[r2SCAN ΔSCF on r2SCAN+rVV10 geometries] clean (0001)-oriented α-Al2O3 surface, Cl atom (bonded to Ti) of intact adsorbed TiCl4, coverage = 0.73/nm2 (remark: not checked against measurements; partly dissociated, with a bond stretched by over 18%): Cl 2p3/2 binding energy shift relative to Cl bonded to Ti in gas-phase TiCl4 = -2.66 eV, Cl 2p3/2 XPS shift due to initial-state effects, relative to Ti-bound Cl in TiCl4 vapor = -1.35 eV, screening term in ΔE_B(Cl 2p3/2) relative to Ti-bound Cl in TiCl4(g) = -1.31 eV
[RPBE ΔSCF on r2SCAN+rVV10 geometries] bare RuAl (110) substrate, Cl atom (bonded to Ru of the surface) of intact adsorbed SOCl2, coverage = 1.00/nm2 (remark: not checked against measurements; partly dissociated, with a bond stretched by over 18%; at best metastable, as a reacted form is lower): ΔE_B(Cl 2p3/2) relative to S-bonded Cl in SOCl2 gas with the surface's pre-adsorption work function added = -3.87 eV
[r2SCAN ΔSCF on r2SCAN+rVV10 geometries] GaN(0001) with OH (θ = 3/4) and H2O (θ = 1/4) coadsorbed on separate top-layer Ga atoms, Cl atom (in Cl3Hf; bonded to Hf; accepting an H bond from O; one of 3 alike) of the adsorbed product of the step O-H* + HfCl4 → O-HfCl3* + HCl, coverage = 0.95/nm2 (remark: not checked against measurements; the slab has an unscreened polarization field; the surface is metastable, as it has a lower form; the product may have lower forms): Cl 2p3/2 binding energy shift relative to Cl bonded to Hf in gas-phase HfCl4 = -2.75 eV, Cl 2p3/2 XPS shift due to initial-state effects, relative to Hf-bound Cl in HfCl4 vapor = -1.68 eV, screening term in ΔE_B(Cl 2p3/2) relative to Hf-bound Cl in HfCl4(g) = -1.07 eV
[HSE06 ΔSCF on r2SCAN+rVV10 geometries] bare β-Si3N4(0001), Cl atom (bonded to Hf, and to Si of the surface; one of 3 alike) of intact adsorbed HfCl4, coverage 0.67 per nm² (remark: not checked against measurements; the surface is metastable, as it has a lower form; partly dissociated, with a bond stretched by over 18%): Cl 2p3/2 binding energy shift relative to Cl bonded to Hf in gas-phase HfCl4 = -0.83 eV
[RPBE ΔSCF on r2SCAN+rVV10 geometries] bare CoSi2(111), ending in a Si-Co-Si trilayer, Cl atom (bonded to Al, and to Si of the surface; one of 2 alike) of intact adsorbed AlCl3, coverage 0.91 per nm² (remark: not checked against measurements): ΔE_B(Cl 2p3/2) relative to Al-bonded Cl in AlCl3 gas with the surface's pre-adsorption work function added = -2.25 eV
[HSE06 ΔSCF on r2SCAN+rVV10 geometries] monoclinic HfO2(-111) hydroxylated to 2.3 bridged and 2.3 terminal OH groups/nm², Cl atom (bonded to Ta; Cl-Ta 2.33 Å) of intact adsorbed TaCl5, coverage = 0.76/nm2 (remark: not checked against measurements; a bond of the surface opens): Cl 2p3/2 CLS (ref. Cl bonded to Ta in TaCl5 gas, heavy-neighbour distance 2.27 Å) = -2.60 eV
[r2SCAN ΔSCF on r2SCAN+rVV10 geometries] amorphous SiO2 with 4.1 OH per nm², Cl atom (in a molecule with no bond to the surface; bonded to Hf; accepting 2 H bonds from O) of intact adsorbed HfCp2Cl2, coverage 0.69 per nm² (remark: not checked against measurements; one small patch, and a learned potential made the glass; the surface is metastable, as it has a lower form): core-level Cl 2p3/2 binding-energy shift (relative to Cl bonded to Hf in gaseous HfCp2Cl2) = 0.32 eV, initial-state part of the Cl 2p3/2 shift (relative to Cl bonded to Hf in gaseous HfCp2Cl2) = 1.04 eV, final-state (screening) part of the Cl 2p3/2 shift (relative to Cl bonded to Hf in gaseous HfCp2Cl2) = -0.72 eV
[RPBE ΔSCF on r2SCAN+rVV10 geometries] clean (110) surface of molybdenum, Cl atom (in Cl3Hf; bonded to Hf) of the adsorbed product of the step HfCl4 → HfCl3* + Cl*, coverage = 0.89/nm2 (remark: not checked against measurements; the product may have lower forms; a charge-transfer final state, so the main line may lie higher): ΔE_B(Cl 2p3/2) relative to Hf-bonded Cl in HfCl4 gas with the surface's pre-adsorption work function added = -2.71 eV
[PBEsol ΔSCF on r2SCAN+rVV10 geometries] Ru(0001) slab with an ordered (2×2) overlayer of O adatoms in threefold hcp positions (¼ monolayer), Cl atom (in Cl4Si2; bonded to Si, and to Ru of the surface; Cl-Si 2.13 Å, Cl-surface Ru 2.55 Å) of reacted Si2Cl6 (split into Cl4Si2 (on O and Ru) and 2 × Cl (on Ru)), coverage = 0.99/nm2 (remark: not checked against measurements; other products may be lower): ΔE_B(Cl 2p3/2) relative to Si-bonded Cl in Si2Cl6 gas with the surface's pre-adsorption work function added = -1.62 eV
[PBEsol ΔSCF on r2SCAN+rVV10 geometries] clean (110) surface of tungsten, Cl atom (bonded to 3 W of the surface; one of 2 alike) of reacted AlCl3 (split into AlCl (on W) and 2 × Cl (on W)), coverage = 0.88/nm2 (remark: not checked against measurements; other products may be lower): ΔE_B(Cl 2p3/2) relative to Al-bonded Cl in AlCl3 gas with the surface's pre-adsorption work function added = -1.83 eV
[PBEsol ΔSCF on r2SCAN+rVV10 geometries] clean (111) surface of iridium, Cl atom (bonded to Ta) of intact adsorbed TaCl5, coverage = 0.98/nm2 (remark: not checked against measurements; a charge-transfer final state, so the main line may lie higher): Cl 2p3/2 XPS chemical shift from Cl in the 2.27 Å Cl–Ta bond of gas-phase TaCl5 (work function of the adsorbate-free surface added) = -2.58 eV
[r2SCAN ΔSCF on r2SCAN+rVV10 geometries] Si0.5Ge0.5(100)-2×1 with 1 ML of H (one on every dimer atom), Cl atom (bonded to Ge of the surface) of reacted Cl2 (split into Cl (on Ge) and Cl (on Si)), coverage = 0.82/nm2 (remark: not checked against measurements; one random arrangement of the alloy; other products may be lower): BE(Cl 2p3/2) − BE(Cl 2p3/2, Cl bonded to Cl in Cl2 gas) = -4.66 eV, initial-state contribution to the Cl 2p3/2 core-level shift relative to Cl bonded to Cl in gas-phase Cl2 = -2.02 eV, final-state part of ΔBE(Cl 2p3/2) vs. Cl bonded to Cl in Cl2(g) = -2.64 eV